DFT results

| Crystal | Space group | Method | E$_{form}$ [eV per atom] |
|---|---|---|---|
| CuAsS2 | Pnma | r2SCAN meta-GGA | -0.22 |
| Nb$_{3}$Ti$_{5}$ | #123 | DFT (PBEsol) | 0.07 |